First-principles data

- InGa₃AsBi₃ in Amm2, No. 38: r²SCAN bulk modulus 45 GPa